Computed values

| crystal | symmetry | system | functional | remark | result |
|---|---|---|---|---|---|
| Cs2AuH5 | I4mm | (100) surface, 9.3 Å film | HSE06 | - | calculated minimum direct band gap 2.421 eV |
| intermetallic V₆CoRh | Pm3̄, cubic | - | PET-OMat-S (machine-learned potential) | - | formation energy per atom -0.24 eV atom⁻¹ |
| zirconium silver sulfide (Zr₃Ag₃S₈) | R3̄m, rhombohedral | Hf on the Zr site, 1 out of 6 | r2SCAN | - | substitution energy -0.01 eV |
| AsBaGe | P6̄m2, hexagonal | (112̄0) surface plane, 18.3 Å thick film | optB88-vdW | - | density of states within about 0.2 eV of the Fermi energy 0.265 states/eV per atom |
| intermetallic AuAg₆In₂ | C2/m, monoclinic | neutral Ag-on-In antisite defect, supercell of 36 atoms | r2SCAN | - | avg. 1NN radial relaxation around the defect (+ outward, − inward) -0.025 Å; maximum atomic displacement in the host lattice 0.056 Å |
| Hf₃S₂Se₆Ta | P2/m, monoclinic | isolated sheet, 1 layer thick | r2SCAN+SOC | doubtful: it includes the strain energy of another functional's geometry | formation energy per atom -1.41 eV atom⁻¹ |
| CsBeCl3 | C2/m | - | PET-OMat-S (machine-learned potential) | - | incompressibility 9 GPa |
| intermetallic YTi₂Rh₂ | I4/mmm, tetragonal | (100) surface plane, 8.4 Å thick film | r2SCAN | - | mean nearest-neighbour distance 2.520 Å; geometric slab thickness excluding atomic radii 6.334 Å; closest atom–atom distance 2.343 Å |
| AlTaO4 | P21 | - | PBEsol | - | formation energy per atom -2.95 eV atom⁻¹ |
| AsB₂Nb₅ | Fmmm, orthorhombic | neutral Nb vacancy (3-fold site), supercell of 32 atoms | r2SCAN+D3(BJ) | - | density of states within about 0.4 eV of the Fermi energy 0.364 states/eV per atom |
| intermetallic MgGdIn | P6̄2m, hexagonal | - | PBEsol | - | maximum local spin moment 7.012 μB |
| cobalt nickel boride (Co₂NiB) | I4̄, tetragonal | - | PET-OMat-S (machine-learned potential) | - | formation energy per atom -0.17 eV atom⁻¹ |
| potassium mercury thallium telluride (KHgTlTe) | F4̄3m, cubic | As on the Te site, 1 out of 8 | r2SCANh | - | net μ_spin per cell 1 μB; maximum local spin moment 0.270 μB |
| tantalum tungsten arsenide (TaWAs₂) | Amm2, orthorhombic | - | MS-B86bl | doubtful: it includes the strain energy of another functional's geometry | formation energy per atom -0.16 eV atom⁻¹ |
| silver aluminum selenide (AgAlSe₂) | P4̄m2, tetragonal | neutral Se vacancy, relative to the pure elements, supercell of 32 atoms | PBEsol | - | energy of formation 2.12 eV |
| SSe₂Te₃Zn₆ | P3m1, trigonal | - | MACE-MPA-0 (machine-learned potential) | - | incompressibility 48 GPa |
| ordered Mg₀.₅Cd₀.₂₅Zn₀.₂₅S | Cm, monoclinic | - | r2SCAN | - | direction-averaged hole mass mh (harmonic mean) 0.610 m₀ |
| HHfN | F4̄3m, cubic | (110) surface plane, 7.0 Å thick film | HSE06 | - | calculated band gap 2.81 eV |
| Mg2CdHgSe4 | Cm | (010) surface, 10.7 Å film | PBEsol | - | electron affinity 4.29 eV |
| sodium chromium selenide (NaCrSe₂) | R3m, rhombohedral | (112̄0) surface plane, 7.4 Å thick film | LDA | - | net magnetization 0.75 μB/atom |
| Pt3In8Ga | Pm-3m | (111) surface, 7.4 Å film | rev-vdW-DF2 | doubtful: it includes the strain energy of another functional's geometry | surface energy γ 0.73 J m-2 |
| scandium zirconium germanide (ScZrGe) | P4/nmm, tetragonal | (001) surface plane, 22.5 Å thick film | rev-vdW-DF2 | - | calculated band gap 0.00 eV |
| cesium telluride (CsTe) | Pbam, orthorhombic | - | revPBE0 | - | calculated maximum bandgap in the neighbourhood of the Fermi energy 2.626 eV; calculated occupied-unoccupied gap 2.626 eV |
| NiBi | Cmcm | - | PBEsol | - | density of states within about 0.4 eV of the Fermi energy 0.632 states/eV per atom |